We ran B2GP-PLYP-D3(BJ)//ωB97X-D3(BJ) on gaseous GeBr2 (name: dibromogermylene) (remark: not checked against measurements) and found that its adiabatic ionization energy is 9.58 eV, its vertical electron affinity is 1.33 eV, its adiabatic electron affinity is 1.60 eV and its anion vertical detachment energy is 1.76 eV.
When gaseous SiF3(NHMe2) (name: (dimethylamine)trifluorosilicon) is calculated with ωB97M-V//ωB97X-D3(BJ) (remark: not checked against measurements), the adiabatic ionization energy is 4.96 eV.
When gaseous Mo(C4H6)(CO) (name: (butadiene)(carbonyl)molybdenum) is calculated with B2GP-PLYP-D3(BJ)//ωB97X-D3(BJ) (remark: not checked against measurements; a ground state's spin is unsure), the adiabatic ionization energy is 6.75 eV, the adiabatic electron affinity is 0.88 eV and the anion vertical detachment energy is 0.85 eV.
We ran r²SCAN-D4//ωB97X-D3(BJ) on gaseous CH2I (name: iodomethyl radical) and found that its adiabatic ionization energy is 8.53 eV.
We ran B2GP-PLYP-D3(BJ)//ωB97X-D3(BJ) on gaseous RuOCl (name: chlorooxoruthenium) (remark: not checked against measurements; a ground state's spin is unsure) and found that its adiabatic ionization energy is 8.80 eV and its adiabatic electron affinity is 2.37 eV.
We ran ωB97M-V//ωB97X-D3(BJ) on gaseous Ge(NH2)2 (name: diamidogermanium) (remark: not checked against measurements) and found that its adiabatic ionization energy is 8.68 eV.
We ran ωB97M-V//ωB97X-D3(BJ) on gaseous ZrCl3(OMe2) (name: trichloro(dimethyl ether)zirconium) (remark: not checked against measurements) and found that its adiabatic ionization energy is 6.01 eV.
We ran r²SCAN-D4//ωB97X-D3(BJ) on gaseous WFCl (name: chlorofluorotungsten) (remark: not checked against measurements; a ground state's spin is unsure) and found that its adiabatic ionization energy is 7.82 eV, its vertical electron affinity is 1.29 eV, its adiabatic electron affinity is 1.65 eV and its anion vertical detachment energy is 1.62 eV.
We ran PBE0-D3(BJ)//ωB97X-D3(BJ) on gaseous HCO (name: formyl radical) and found that its adiabatic ionization energy is 8.40 eV.
We ran B2GP-PLYP-D3(BJ)//ωB97X-D3(BJ) on gaseous HCS (name: thioformyl radical) and found that its adiabatic ionization energy is 7.57 eV.
We ran ωB97M-V//ωB97X-D3(BJ) on gaseous TaI5 (name: tantalum pentaiodide) (remark: not checked against measurements) and found that its adiabatic ionization energy (the cation is rearranged) is 8.25 eV and its adiabatic electron affinity is 3.35 eV.
We ran ωB97M-V//ωB97X-D3(BJ) on gaseous Sn(SMe)3 (name: tris(methanethiolato)tin) (remark: not checked against measurements) and found that its adiabatic ionization energy is 6.56 eV.
When gaseous Ru(OMe)2 (name: dimethoxoruthenium) is calculated with r²SCAN-D4//ωB97X-D3(BJ) (remark: not checked against measurements; a ground state's spin is unsure), the adiabatic ionization energy is 7.63 eV.
When gaseous WF5(OtBu) (name: (tert-butoxo)pentafluorotungsten) is calculated with PBE0-D3(BJ)//ωB97X-D3(BJ) (remark: not checked against measurements; the ion is at best metastable), the adiabatic ionization energy is 10.30 eV.
We ran PBE0-D3(BJ)//ωB97X-D3(BJ) on gaseous PhPO3H2 (name: phenylphosphonic acid) (remark: not checked against measurements) and found that its adiabatic ionization energy is 9.17 eV.
We ran PBE0-D3(BJ)//ωB97X-D3(BJ) on gaseous GaCl2(OiPr) (name: dichloro(isopropoxo)gallium) (remark: not checked against measurements; the ion is at best metastable) and found that its adiabatic ionization energy is 9.48 eV.
When gaseous ReI2 (name: rhenium diiodide) is calculated with B2GP-PLYP-D3(BJ)//ωB97X-D3(BJ) (remark: not checked against measurements), the adiabatic ionization energy is 8.22 eV and the adiabatic electron affinity is 2.40 eV.
When gaseous NiO(OH) (name: hydroxooxonickel) is calculated with CCSD(T)//ωB97X-D3(BJ) (remark: not checked against measurements; a ground state's spin is unsure), the adiabatic ionization energy is 10.80 eV.
When gaseous BOCl2 (name: dichlorooxoboron) is calculated with B2GP-PLYP-D3(BJ)//ωB97X-D3(BJ) (remark: not checked against measurements), the adiabatic ionization energy (the cation is rearranged) is 10.56 eV, the vertical electron affinity is 3.59 eV, the adiabatic electron affinity is 4.16 eV and the anion vertical detachment energy is 4.77 eV.
When gaseous GeMe2(O2CH) (name: (formato)dimethylgermanium) is calculated with ωB97M-V//ωB97X-D3(BJ) (remark: not checked against measurements), the adiabatic ionization energy is 6.01 eV.
We ran r²SCAN-D4//ωB97X-D3(BJ) on gaseous TiCl2Br2 (name: dibromodichlorotitanium) (remark: not checked against measurements) and found that its adiabatic ionization energy is 10.32 eV, its vertical electron affinity is 2.00 eV, its adiabatic electron affinity is 2.52 eV and its anion vertical detachment energy is 2.80 eV.
We ran ωB97M-V//ωB97X-D3(BJ) on gaseous C5H5 (SMILES [C]1=CCC=C1) (remark: not checked against measurements) and found that its adiabatic ionization energy is 7.99 eV.
We ran ωB97M-V//ωB97X-D3(BJ) on gaseous Ti(OMe)2(SMe) (name: (methanethiolato)dimethoxotitanium) (remark: not checked against measurements) and found that its adiabatic ionization energy is 6.89 eV.
When gaseous SbOF2 (name: difluorooxoantimony) is calculated with r²SCAN-D4//ωB97X-D3(BJ) (remark: not checked against measurements; a ground state's spin is unsure), the adiabatic ionization energy is 11.22 eV.
We ran ωB97M-V//ωB97X-D3(BJ) on gaseous WF4(AsH3) (name: (arsine)tetrafluorotungsten) (remark: not checked against measurements) and found that its adiabatic ionization energy is 7.74 eV.
When gaseous MnO2 (name: manganese dioxide) is calculated with r²SCAN-D4//ωB97X-D3(BJ) (remark: not checked against measurements; the double hybrid and the other functionals disagree; a ground state's spin is unsure), the adiabatic ionization energy is 10.10 eV.
We ran ωB97M-V//ωB97X-D3(BJ) on gaseous AlCl2(NHMe) (name: dichloro(methylamido)aluminium) (remark: not checked against measurements) and found that its adiabatic ionization energy is 8.98 eV, its adiabatic electron affinity is 0.53 eV and its anion vertical detachment energy is 1.65 eV.
We ran B2GP-PLYP-D3(BJ)//ωB97X-D3(BJ) on gaseous RuCpMe(CO)2 (name: dicarbonyl(cyclopentadienyl)(methyl)ruthenium) (remark: not checked against measurements) and found that its adiabatic ionization energy is 7.91 eV, its adiabatic electron affinity is 0.10 eV and its anion vertical detachment energy is 0.96 eV.
When gaseous CH3CHNNNCH(CH3)2 is calculated with ωB97M-V//ωB97X-D3(BJ) (remark: not checked against measurements), the adiabatic ionization energy is 8.09 eV.
When gaseous SiH(OH)3 (name: trihydroxysilane) is calculated with ωB97M-V//ωB97X-D3(BJ) (remark: not checked against measurements), the adiabatic ionization energy is 10.63 eV.
We ran r²SCAN-D4//ωB97X-D3(BJ) on gaseous BF2(NH2) (name: aminodifluoroborane) (remark: not checked against measurements) and found that its adiabatic ionization energy is 10.76 eV.
We ran ωB97M-V//ωB97X-D3(BJ) on gaseous CF3CF2CF2CF (remark: not checked against measurements) and found that its adiabatic ionization energy (the cation is rearranged) is 9.47 eV.